First-principles data

* zinc-blende GeSi, Er on the Si site (Er(Si)): hybrid DFT (HSE06) (remark: 4f levels left out) ε(+/0) − E_v 0.20 eV, E_c − ε(+/0) 0.90 eV, ε(0/−) − E_v 0.41 eV, E_c − ε(0/−) 0.69 eV
* Cu₃AsS₄ (Pmn2₁, No. 31), S on the As site (S(As)): hybrid DFT (HSE06) (remark: further charges may be stable) ε(0/−) − E_v 0.49 eV, E_c − ε(0/−) 0.45 eV
* Ti2Ni2AlBi (I-42d), O on Bi's site: hybrid DFT (HSE06) ε(+/0) − E_v 0.36 eV, E_c − ε(+/0) 0.30 eV
* rutile tin dioxide, Sn vacancy (V(Sn)): r2SCAN with HSE06 band edges ε(4+/3+) − E_v 0.40 eV, E_c − ε(4+/3+) 2.44 eV